Calculated properties

With rev-vdW-DF2, we obtain for a bilayer of ZrSSe (S-Zr-Se from the bottom) on ZrS2 midway between AbC AbC and AbC BcA stacking (sites lettered from the bottom, anions in capitals, strained to a common lattice) (remark: not checked against measurements; sensitive to the choice of valence shells) an E_rel (reference: AbC AbC stacking) of 27.41 meV per unit cell and an interlayer distance between facing atomic planes of 3.069 Å.
With ωB97M-V/SMD//B3LYP-D4 with 12 explicit outer waters and a learned potential's vibrations, we obtain for the aqueous conversion of [Ba(NO3)(H2O)8]⁺ (capped square antiprismatic, singlet, ligand bound by 1 O) to [Ba(NO3)(H2O)7]⁺ (tricapped trigonal prismatic, singlet, ligand bound by 2 O) (balanced by liquid water; ligand, in any protonation state: nitrate) (remark: not checked against measurements; unsure by about 10 kJ/mol) a ΔG°(25 °C) of 1.0 kJ mol⁻¹.
With HISS, we obtain for F_i-Hf_Si in quartz (SiO2) in P3221 (net spin 1 μB at charge 0 and 0 μB at charge -1, in a metastable form at charge -1) (remark: this method missed its lab check) an acceptor level (-/0) above E_v of 2.54 eV and an acceptor level (-/0) below E_c of 6.44 eV.
With DFT (r2SCAN), we obtain for a Zn atom (bonded to 5 O at 1.96 to 2.33 Å) in indium zinc oxide (amorphous, 2 In per 1 Zn) (defect-free, quenched sample 8) (remark: such values missed their lab check; a learned potential made the glass) a nuclear quadrupole coupling constant C_Q of ⁶⁷Zn of -21.6 MHz and an asymmetry parameter η of the electric field gradient tensor of 0.67.
With DFT (r2SCAN), we obtain for (010) cleavage of zirconium silicide (ZrSi2) in Cmcm (C49 structure, axes c < a < b, cut between atomic planes 1.53 Å apart, with Si outermost on both sides) a tensile stress across the cleavage plane when rigidly opened by 0.15 Å of 13.9 GPa, a tensile stress across the cleavage plane when rigidly opened by 0.3 Å of 23.1 GPa, a tensile stress across the cleavage plane when rigidly opened by 0.45 Å of 27.9 GPa, a tensile stress across the cleavage plane when rigidly opened by 0.6 Å of 29.2 GPa, a tensile stress across the cleavage plane when rigidly opened by 0.8 Å of 27.7 GPa and a tensile stress across the cleavage plane when rigidly opened by 1.05 Å of 23.3 GPa.
Calculations on AlI3 adsorbed on Al/Rh-terminated RhAl(110) precovered with 3.0 PF3 per nm² (1.01 nm² cell) with rev-vdW-DF2 (remark: a bond is so stretched that an adsorbate may be little more than its pieces; an adsorbed state may be short-lived; it may split as it lands) yield a net QTAIM charge on the adsorbate of 0.28 e, an adsorption-induced work function shift Δφ of -0.13 eV and a top harmonic vibrational frequency of the adsorbed species of 418 cm⁻¹.
Calculations on the reaction Si2H6(g) → SiH3* + SiH3* (dissociative adsorption; SiH3 goes to the N atom and SiH3 to the Al atom) at two top atoms that face each other across a trough (bare Al and bare N) on pristine (10-10) facet of AlN (1.23 nm² cell) with r2SCAN+rVV10 (remark: other bonds change too; the product isn't quite the equation's) yield a zero-point correction to the reaction energy from the separated reactants to the product of 0.06 eV.
Calculations on vacancy-assisted platinum migration in hafnium carbide (HfC) in Fm-3m (on C's site, paired with a vacancy of C) with PBEsol on r2SCAN geometries (remark: not checked against measurements; activation energies built on it missed their lab check) yield a 3D migration barrier of 3.89 eV and an energy of the highest solute–vacancy exchange transition state above the lowest-energy solute–vacancy pair of 2.06 eV.
Calculations on V_O-Si_Hf in o-HfO2 in Pca21 (charge +1, spin 1/2, on the O site with 4 Hf at a mean 2.18 Å, about C1 symmetry, nucleus: Hf with 6 O at 2.03 to 2.23 Å, 3.48 Å from the atom with the most spin) with hybrid DFT (HSE06) (remark: the electron may be partly the host's own) yield a spin-up minus spin-down electron count in the atom's Voronoi cell of 0.205 electrons, an integrated s spin density inside the atomic PAW sphere of 0.003 electrons, a p contribution to the site's PAW-sphere spin magnetisation of 0.007 electrons and an atomic d spin population ρ_d (PAW sphere) of 0.086 electrons.
With DFT (r2SCAN), we obtain for Ir migration by the vacancy mechanism in NiSi2 in Fm-3m (starting from Ir on Si's site and a vacancy of Si, whose lowest pair has Ir moved to Ni's site) (remark: not checked against measurements; may not be converged with the cell's size; the host rearranges differently round the pair and the lone vacancy) a vacancy–solute binding energy, positive for attraction of -0.08 eV.
Calculations on the recoil ejection of Ga from the surface of bare GaAs(110) (kick along the outward normal to the Ga atom, which has 3 Ga-As bonds to the surface and lies 0.66 Å below the highest atom, 1.35 nm² cell at 0 K) with r2SCAN molecular dynamics (remark: not checked against measurements) yield an estimated outward kinetic energy E_k retained by the gallium atom after ejection by a recoil of 6.295 eV of 0.02 eV, an estimated outward kinetic energy E_k retained by the gallium atom after ejection by a recoil of 6.641 eV of 0.39 eV and an estimated outward kinetic energy E_k retained by the gallium atom after ejection by a recoil of 8.374 eV of 2.15 eV.
With HSE06 on r2SCAN geometries, we obtain for an O atom (bonded to 3 In and 1 Ga; to 2 In and 2 Ga without the defect; 3.57 Å from the defect) at an O vacancy (charge 0; the missing O was bonded to 2 In and 2 Ga; nearest metals Ga at 1.7 Å, In at 2.3 Å, Ga at 2.4 Å, In at 2.5 Å and Ga at 3.5 Å) in indium gallium oxide (amorphous, 3 In per 1 Ga) (remark: such values missed their lab check; a learned potential made the glass; the structure isn't a minimum in HSE06; it may ionize in a larger cell) a ¹⁷O QCC (C_Q) of -3.29 MHz.
With CCSD(T)//ωB97X-D3(BJ), we obtain for the gas-phase dissociative ionization e⁻ + GaCl3(SMe2) → GaCl2(SMe2) + Cl⁺ + 2 e⁻ (remark: not checked against measurements) a 0 K thermochemical threshold energy of 17.34 eV.
With r2SCAN on HSE06 geometries, we obtain for F_O-Al_Hf in ordered Hf0.5Zr0.5O2 in Pc (polar orthorhombic phase, Hf and Zr in alternate (001) planes, charge +1, spin 1/2, on the O site with 2 Hf and 1 Zr at a mean 2.11 Å, about C1 symmetry, nucleus: Al with 5 O at 1.84 to 1.96 Å, part of the defect, 1.96 Å from the atom with the most spin) (remark: a lower, rearranged state exists) a spin-up minus spin-down electron count in the atom's Voronoi cell of -0.009 electrons.
Calculations on ZrHBr3* → ZrBr3* + H* on the Al-terminated D0₂₃ ZrAl3(110) surface with harmonic transition-state theory on optB88-vdW//rev-vdW-DF2 (remark: the same calculation in rev-vdW-DF2 missed its lab check on barriers) yield a lg(k_fwd/s⁻¹) at 200 °C of 6.6, a lg(k_fwd/s⁻¹) at 300 °C of 7.8, a lg(k_fwd/s⁻¹) at 400 °C of 8.7 and a log10(k_rev/s⁻¹) at 300 °C, per site at unit coverages of 11.9.
Calculations on the reaction GaCH3(g) + H* → GaH(CH3)* (insertion in a surface bond) at a surface Sn atom next to Ge on hydrogen-covered germanium (001) 2×1 surface (2.56 nm² cell) with HSE06-D3(BJ)//r2SCAN+rVV10 with a ωB97M-V cluster correction (remark: not checked against measurements) yield an adsorption energy prior to reaction, negative for binding of -0.38 eV and a reaction energy ΔE, separated reactants → product of -1.46 eV.
Calculations on C_Si-B_Si in beta-SiC (3C polytype, charge 0, spin 1/2, about Cs symmetry, nucleus: C with 1 C at 1.57 Å and 2 Si at 1.91 Å, with the most spin) with hybrid DFT (HSE06) yield a carbon-13 contact hyperfine coupling of 98.9 MHz, a b(¹³C) (where A∥ = a + 2b) of 60.7 MHz, a spin-up minus spin-down electron count in the atom's Voronoi cell of 0.667 electrons, an integrated s spin density inside the atomic PAW sphere of 0.026 electrons and a p contribution to the site's PAW-sphere spin magnetisation of 0.341 electrons.
With r2SCAN ΔSCF on r2SCAN+rVV10 geometries, we obtain for an Al atom (in CH3AlCl; bonded to C and Cl, and to 2 O of the surface) of the adsorbed product of the step O-H* + AlMe2Cl → O-AlMeCl* + CH4 on hydroxylated (-111) face of monoclinic-phase ZrO2 bearing 4.5 bridging OH groups per square nanometer (coverage 0.75 per nm²) (remark: its lab check passed, but had no case like this; its calibration, in a metal, may not carry over; the product may have lower forms) an Al 2p3/2 core-level binding energy (CLBE, from the surface's pre-adsorption vacuum level, aligned to one measured peak) of 78.04 eV.
Calculations on an O atom (bonded to 2 In and 1 Zn; to 3 In and 1 Zn without the defect; 2.91 Å from the defect) at interstitial H (charge +1; as a hydroxyl; nearest metals Zn at 2.5 Å, Zn at 2.5 Å, Zn at 2.7 Å, Zn at 2.7 Å and In at 2.8 Å) in indium zinc oxide (amorphous, 1 In per 2 Zn) with HSE06 on r2SCAN geometries (remark: such values missed their lab check; a learned potential made the glass) yield a ¹⁷O QCC (C_Q) of -2.10 MHz.
Calculations on a single Ga adatom on Al(111) with RPBE (remark: the same calculation in r2SCAN+rVV10 missed its lab check on metal adatoms) yield an adsorption energy referenced to the isolated gas-phase atom (negative if bound) of -2.179 eV.
With r2SCAN-D4/SMD//B3LYP-D4 with no outer waters, we obtain for the aqueous conversion of [Sn(C3H2O4)2]²⁻ (seesaw, singlet, ligand bound by 4 carboxyl O) to [Sn(C3H2O4)2(H2O)]²⁻ (seesaw, singlet, ligand bound by 3 carboxyl O) (balanced by liquid water; ligand, in any protonation state: malonate) (remark: not checked against measurements) a ΔG°(25 °C) of 22.6 kJ mol⁻¹.
Calculations on an In atom (bonded to 5 O; 3.38 Å from the defect) at interstitial H (charge +1; as a hydroxyl; nearest metals In at 2.6 Å, Ga at 2.7 Å, In at 2.7 Å, In at 3.3 Å and In at 3.4 Å) in amorphous In-Ga-Zn oxide (In:Ga:Zn = 10:1:1) with HSE06 on r2SCAN geometries (remark: such values missed their lab check, which had only other elements; a learned potential made the glass; includes a lasting rearrangement of the glass) yield a ¹¹⁵In quadrupolar coupling constant C_Q of 201 MHz.
With harmonic transition-state theory on rev-vdW-DF2, we obtain for the reaction Ru(Me-amd)2(CO)2* → Ru(Me-amd)(CO)2* + Me-amd* on Al-terminated RuAl(100) precovered with 13.6 H per nm² (1.61 nm² cell, Me-amd: N,N'-dimethylacetamidinate) (remark: this method missed its lab check on clean surfaces' barriers; the barrier may be far too high, as the path may not begin at the reactant's lowest pose; DFT didn't follow the whole path; may be too fast, as any rise to the separated fragments isn't counted) a lg(k_fwd/s⁻¹) at 200 °C of 0.2, a lg(k_fwd/s⁻¹) at 300 °C of 2.4 and a lg(k_fwd/s⁻¹) at 400 °C of 3.9.
Calculations on CH2OH on EtCp-precovered Mo(110) (2.3 EtCp/nm²) (1.75 nm² cell) with RPBE//rev-vdW-DF2 (remark: the same calculation in rev-vdW-DF2 missed its lab check on clean surfaces; the clean surface's cell may differ in width) yield a shift in adsorption energy vs. the clean surface (positive if weaker) of 0.75 eV.
With ωB97M-V//ωB97X-D3(BJ), we obtain for e⁻ + SiCl3(hmds) → SiCl3⁻ + hmds (gas-phase DEA) (hmds: bis(trimethylsilyl)amido) (remark: not checked against measurements) a 0 K thermochemical threshold energy of 1.89 eV.
Calculations on H at the Σ5 (210)[001] symmetric tilt grain boundary in bcc W (1.11 solute atoms per nm²) with DFT (PBEsol) (remark: the same calculation in r2SCAN missed its lab check) yield an E_seg at the most stable site (reference: most stable site in bulk W, negative = bound) of -1.05 eV.
Calculations on Si–Cl bond scission by HF2⁻(aq) in the Si(SiH3)3–Cl cluster representing a halogen-etched Si surface (no further explicit waters, etchant at 1 mol/L, associative path) with PBE0-D3(BJ)/SMD//B3LYP-D4 (remark: this method missed its lab check; the change with temperature is unreliable; rough, as its top isn't a saddle; with so few waters the barrier may be far off) yield a log10(k_Eyring/s⁻¹) per bond at 80 °C with 1 mol/L etchant of 7.1.
Calculations on an O atom (bonded to 1 Ga and 2 Zn; to 1 In, 1 Ga and 2 Zn without the defect; 3.21 Å from the defect) at an O vacancy with one H 3.5 Å away (charge -1; as H on metal; the missing O was bonded to 3 In and 1 Zn; the metals nearest to the vacant site are Zn at 1.5 Å, Zn at 1.7 Å, Zn at 1.8 Å, Zn at 2.4 Å and Zn at 3.2 Å) in InGaZnO4 (amorphous) with DFT (r2SCAN) (remark: such values missed their lab check; a learned potential made the glass; metals trap two of the electrons, and in HSE06 such forms are almost never as stable as charge +1; includes a lasting rearrangement of the glass) yield a ¹⁷O QCC (C_Q) of -4.06 MHz and an asymmetry parameter η of the electric field gradient tensor of 0.62.
Calculations on an F atom (in F5Ta; bonded to Ta; F-Ta 1.83 Å) of reacted TaF5 (turned into ClF5Ta (with Cl from the slab, on Si)) on (2×1)-reconstructed Si(100) surface with each dimer atom capped by one Cl (coverage 0.85 per nm²) with PBEsol ΔSCF on r2SCAN+rVV10 geometries (remark: not checked against measurements; other products may be lower) yield a F 1s binding energy shift with respect to the mean F bonded to Ta in the free TaF5 molecule (5 atoms) of -1.29 eV.
Calculations on 2H-MoS2:Te (P63/mmc, 6.25% S-site substitution, [Te] = 2.3×10²¹ cm⁻³) (bulk layered crystal, periodic array of neutral dopants, at the undoped r2SCAN+rVV10 lattice, no spin-orbit coupling) with TASK on r2SCAN+rVV10 geometries (remark: not checked against measurements) yield an rms electron–impurity matrix element times supercell volume at momentum transfer 1.14 Å⁻¹, 0.02 eV from the band edge of 13 eV Å³.
Calculations on the dissociation of adsorbed NH into adsorbed H and N on Ir(100) with rev-vdW-DF2 (remark: not checked against measurements) yield an energy change of the surface reaction, each species adsorbed on its own of 0.27 eV.
Calculations on Ga at the Si site near the SiO2-on-GaN polar-face interfaces (1.3 Å into the amorphous SiO2 from interface 2, the N face, (000-1), of GaN against SiO2, at a site bonded to 1 N + 3 O) with hybrid DFT (HSE06) (remark: one site in one model) yield a net spin moment, q = +1 of 0.00 Bohr magnetons, a shortest bond length of the Ga atom, to O, charge state +1 of 1.747 Å and an IAO charge of the Ga atom, charge state +1 of 1.11 e.